We ran r2SCAN on intermetallic Mg<sub>2</sub>PdAg in P4/mmm (remark: metallic, and in good metals electrons carry most of the heat) and found that its Pugh's ductility index (B/G) is 2.63, its longitudinal wave speed c<sub>L</sub> is 4.41 km s⁻¹, its transverse wave speed c<sub>T</sub> is 2.21 km s⁻¹, its Debye velocity is 2.48 km s⁻¹, its Debye temperature θ<sub>D</sub> is 288 K and its minimum lattice thermal conductivity κ<sub>min</sub> is 0.75 W m-1 K-1.
We ran r2SCAN on intermetallic Ti<sub>5</sub>RhZn<sub>4</sub> in P4/mmm (remark: metallic, and in good metals electrons carry most of the heat) and found that its Pugh's ductility index (B/G) is 3.21, its longitudinal wave speed c<sub>L</sub> is 5.32 km s⁻¹, its transverse wave speed c<sub>T</sub> is 2.49 km s⁻¹, its Debye velocity is 2.81 km s⁻¹, its Debye temperature θ<sub>D</sub> is 338 K and its minimum lattice thermal conductivity κ<sub>min</sub> is 0.94 W m-1 K-1.
We ran r²SCAN+U on the sodium manganese vanadium oxide NaMnVO<sub>4</sub> in Pnma and found that its Pugh's ductility index (B/G) is 2.35, its longitudinal wave speed c<sub>L</sub> is 6.03 km s⁻¹, its transverse wave speed c<sub>T</sub> is 3.14 km s⁻¹, its Debye velocity is 3.51 km s⁻¹, its Debye temperature θ<sub>D</sub> is 452 K and its minimum lattice thermal conductivity κ<sub>min</sub> is 1.3 W m-1 K-1.
When NiAu<sub>2</sub>GeO<sub>4</sub> in P2/m is calculated with r²SCAN+U, the Pugh's ductility index (B/G) is 2.91, the longitudinal wave speed c<sub>L</sub> is 4.98 km s⁻¹, the transverse wave speed c<sub>T</sub> is 2.42 km s⁻¹, the Debye velocity is 2.72 km s⁻¹, the Debye temperature θ<sub>D</sub> is 354 K and the minimum lattice thermal conductivity κ<sub>min</sub> is 1.0 W m-1 K-1.
When the lanthanum nickel carbide La<sub>8</sub>Ni<sub>2</sub>C in C2/m is calculated with r2SCAN (remark: metallic, and in good metals electrons carry most of the heat), the Pugh's ductility index (B/G) is 1.72, the longitudinal wave speed c<sub>L</sub> is 2.54 km s⁻¹, the transverse wave speed c<sub>T</sub> is 1.45 km s⁻¹, the Debye velocity is 1.61 km s⁻¹, the Debye temperature θ<sub>D</sub> is 154 K and the minimum lattice thermal conductivity κ<sub>min</sub> is 0.31 W m-1 K-1.
When intermetallic Nb<sub>11</sub>W in Immm is calculated with r2SCAN (remark: metallic, and in good metals electrons carry most of the heat), the Pugh's ductility index (B/G) is 6.73, the longitudinal wave speed c<sub>L</sub> is 4.84 km s⁻¹, the transverse wave speed c<sub>T</sub> is 1.70 km s⁻¹, the Debye velocity is 1.94 km s⁻¹, the Debye temperature θ<sub>D</sub> is 221 K and the minimum lattice thermal conductivity κ<sub>min</sub> is 0.67 W m-1 K-1.
When Ti5B2Te in I4/mcm is calculated with r2SCAN (remark: metallic, and in good metals electrons carry most of the heat), the Pugh's ductility index (B/G) is 1.70, the longitudinal wave speed c<sub>L</sub> is 6.81 km s⁻¹, the transverse wave speed c<sub>T</sub> is 3.91 km s⁻¹, the Debye velocity is 4.35 km s⁻¹, the Debye temperature θ<sub>D</sub> is 532 K and the minimum lattice thermal conductivity κ<sub>min</sub> is 1.4 W m-1 K-1.
We ran r2SCAN on AuBe5-type LuCu<sub>5</sub> (remark: metallic, and in good metals electrons carry most of the heat) and found that its Pugh's ductility index (B/G) is 3.01, its longitudinal wave speed c<sub>L</sub> is 4.33 km s⁻¹, its transverse wave speed c<sub>T</sub> is 2.08 km s⁻¹, its Debye velocity is 2.33 km s⁻¹, its Debye temperature θ<sub>D</sub> is 290 K and its minimum lattice thermal conductivity κ<sub>min</sub> is 0.82 W m-1 K-1.
We ran r2SCAN on intermetallic Nb<sub>4</sub>VMo<sub>5</sub> in P4/mmm (remark: metallic, and in good metals electrons carry most of the heat) and found that its Pugh's ductility index (B/G) is 3.23, its longitudinal wave speed c<sub>L</sub> is 5.91 km s⁻¹, its transverse wave speed c<sub>T</sub> is 2.76 km s⁻¹, its Debye velocity is 3.11 km s⁻¹, its Debye temperature θ<sub>D</sub> is 366 K and its minimum lattice thermal conductivity κ<sub>min</sub> is 0.99 W m-1 K-1.
When the barium vanadium fluoride Ba<sub>2</sub>V<sub>3</sub>F<sub>10</sub> in C2/m is calculated with r²SCAN+U, the Pugh's ductility index (B/G) is 2.56, the longitudinal wave speed c<sub>L</sub> is 4.74 km s⁻¹, the transverse wave speed c<sub>T</sub> is 2.40 km s⁻¹, the Debye velocity is 2.69 km s⁻¹, the Debye temperature θ<sub>D</sub> is 331 K and the minimum lattice thermal conductivity κ<sub>min</sub> is 0.91 W m-1 K-1.
We ran r²SCAN+rVV10 on C<sub>10</sub>H<sub>16</sub>Ag<sub>2</sub>Br<sub>4</sub>N<sub>4</sub> in P2<sub>1</sub>/c and found that its Pugh's ductility index (B/G) is 2.92, its longitudinal wave speed c<sub>L</sub> is 2.92 km s⁻¹, its transverse wave speed c<sub>T</sub> is 1.41 km s⁻¹, its Debye velocity is 1.59 km s⁻¹, its Debye temperature θ<sub>D</sub> is 206 K and its minimum lattice thermal conductivity κ<sub>min</sub> is 0.61 W m-1 K-1.
When ZrGeTeSe3 in Cmc21 is calculated with r²SCAN+rVV10, the Pugh's ductility index (B/G) is 1.56, the longitudinal wave speed c<sub>L</sub> is 3.05 km s⁻¹, the transverse wave speed c<sub>T</sub> is 1.79 km s⁻¹, the Debye velocity is 1.99 km s⁻¹, the Debye temperature θ<sub>D</sub> is 197 K and the minimum lattice thermal conductivity κ<sub>min</sub> is 0.41 W m-1 K-1.
We ran r2SCAN on Y<sub>4</sub>Ge<sub>5</sub>Si<sub>2</sub> in P2/m (remark: metallic, and in good metals electrons carry most of the heat) and found that its Pugh's ductility index (B/G) is 1.76, its longitudinal wave speed c<sub>L</sub> is 5.09 km s⁻¹, its transverse wave speed c<sub>T</sub> is 2.90 km s⁻¹, its Debye velocity is 3.22 km s⁻¹, its Debye temperature θ<sub>D</sub> is 348 K and its minimum lattice thermal conductivity κ<sub>min</sub> is 0.80 W m-1 K-1.
When BaAgCr2O8 in P-1 is calculated with r2SCAN, the Pugh's ductility index (B/G) is 2.14, the longitudinal wave speed c<sub>L</sub> is 4.14 km s⁻¹, the transverse wave speed c<sub>T</sub> is 2.22 km s⁻¹, the Debye velocity is 2.48 km s⁻¹, the Debye temperature θ<sub>D</sub> is 305 K and the minimum lattice thermal conductivity κ<sub>min</sub> is 0.82 W m-1 K-1.
We ran r2SCAN on intermetallic La<sub>4</sub>AgIn<sub>12</sub> in Im-3m (remark: metallic, and in good metals electrons carry most of the heat) and found that its Pugh's ductility index (B/G) is 1.80, its longitudinal wave speed c<sub>L</sub> is 3.68 km s⁻¹, its transverse wave speed c<sub>T</sub> is 2.08 km s⁻¹, its Debye velocity is 2.31 km s⁻¹, its Debye temperature θ<sub>D</sub> is 231 K and its minimum lattice thermal conductivity κ<sub>min</sub> is 0.49 W m-1 K-1.
We ran r2SCAN on the palladium sulfide Pd<sub>13</sub>S<sub>2</sub> in P-1 (remark: metallic, and in good metals electrons carry most of the heat) and found that its Pugh's ductility index (B/G) is 6.53, its longitudinal wave speed c<sub>L</sub> is 4.14 km s⁻¹, its transverse wave speed c<sub>T</sub> is 1.48 km s⁻¹, its Debye velocity is 1.68 km s⁻¹, its Debye temperature θ<sub>D</sub> is 201 K and its minimum lattice thermal conductivity κ<sub>min</sub> is 0.64 W m-1 K-1.